First-principles data

r2SCAN on HSE06 geometries gives a pair made of Mn substituting for Ga and the N vacancy in gallium nitride (charge -1, spin 2, about C1 symmetry, nucleus: Ga with 3 N at 1.96 to 2.00 Å, 2.82 Å from the atom with the most spin) (remark: may be spin-contaminated; the isotropic part lacks core polarization; in a test radical the isotropic part was over 25% off the all-electron value) an isotropic ⁶⁹Ga hyperfine coupling a of -72.3 MHz and an axial ⁶⁹Ga hyperfine coupling b (A∥ = a + 2b) of -3.11 MHz.